Formula & Symmetry & System & Functional & Ionization potential [eV] \\
\hline
hexagonal yttrium indium oxide & P63cm, no. 185 & (11-20) facet & r2SCAN & 5.95 \\
In2Si2O7 & C2/m & (110) surface & r2SCAN & 7.58 \\
gold indium telluride AuInTe2 & I-42m, no. 121 & (001) facet & r2SCAN+rVV10 & 5.80 \\
KIrS2 & R-3m & (10-14) surface & r2SCAN & 3.77 \\
magnesium molybdenum nitride Mg3MoN4 & Pmn21, no. 31 & (010) facet & r2SCAN & 4.78 \\
rubidium potassium gold antimonide RbK2Au3Sb2 & R-3m, no. 166 & (0001) facet & r2SCAN+rVV10 & 3.02 \\
HgIn2Te2 & P21/m & (001) surface & r2SCAN & 5.06 \\
Sb4As2Se3 & C2/m, no. 12 & (10-1) facet & r2SCAN+rVV10 & 4.74 \\